Simulation summary

We ran DFT (r2SCAN) on ScNi2SiB2 in Cmmm and found that its heat of formation is -0.44 eV/atom.
We ran DFT (r2SCAN) on Zn2NiMnHfGe4 in Amm2 (remark: the magnetic order is undecided) and found that its magnetic moment per atom is 0.36 μB per atom.
We ran DFT (r2SCAN) on an Al2Os4TaHf(112) slab in P4/mmm and found that its E_vac − EF is 4.70 eV.
When GaIn2Fe3O9 in P63/mcm is calculated with r2SCAN+U, the heat of formation is -1.82 eV/atom.